First-principles data

We ran r²SCAN on Nb4AlLaSr3SiO14 [P21, No. 4] and found that its formation energy is -3.10 eV/atom.
When a (100) slab of Ba3SiO5 [I4/mcm, No. 140] is calculated with r²SCAN (remark: on (100), with the saddle 0.04 eV below the gas), the r2SCAN activation energy for H2 dissociation from the gas phase is 0 eV.
We ran HSE06 on CsAlI4 [Pnma] and found that its calculated energy gap is 4.19 eV.
When BiAl2Ti4 [P4/nmm, No. 129] is calculated with r²SCAN, the mean specific surface energy of the Wulff polyhedron is 1.02 J/m², the area fraction of the dominant facet family in the Wulff shape is 53 %, the degree of flatness of the equilibrium particle shape is 2.27, the elongation of the crystal's equilibrium form is 1 and the nanoparticle formation energy (size 5 nm) is -0.173 eV/atom.
When W2TiKSi6N12 [P-62m, No. 189] is calculated with r²SCAN, the calculated density is 5.01 g/cm3, the E_compound − E_competing phases is 27 meV/atom, the cohesive energy (E_coh) is 6.03 eV/atom and the electronic density of states at the Fermi level N(EF) is 0.13 per eV per atom.
When SrTl4TeSe2 [I4/mcm, No. 140] is calculated with r²SCAN+rVV10, the calculated density is 8.11 g/cm3, the E_compound − E_competing phases is 32 meV/atom and the cohesive energy (E_coh) is 3.26 eV/atom.
When Ta3NbMn4Co8Sb8 [C2] is calculated with r²SCAN, the largest site-resolved magnetic moment is 3.94 μB, the magnetic polarization J is 0.45 T, the Fermi-level spin polarization magnitude is 100 % and the energy advantage of parallel spin alignment over the best alternative arrangement is 62 meV per magnetic atom.
When ScBiSiO5 [P21/c, No. 14] is calculated with r²SCAN, the calculated energy gap is 4.44 eV.
When YBi3O6 [R3] is calculated with r²SCAN, the rigidity modulus is 35 GPa and the elastic modulus is 89 GPa.
When a (11-23) slab of Zn3Li2Na2S5 [R3m, No. 160] is calculated with r²SCAN, the specific surface energy is 0.54 J/m².
When MgFe5O9 [P-1] is calculated with HSE06, the formation energy is -1.77 eV/atom.
When NiZn2O4 [P4122, No. 91] (gap: HSE06, wavelength: 589, thickness: 500) is calculated with an independent-particle absorption spectrum (r²SCAN, shifted to HSE06's gap), the calculated blueshift of the optical absorption onset from the electronic band gap is 0.12 eV, the refractive index n (λ = 589 nm) is 3.21 and the double refraction for 589 nm light is 0.120.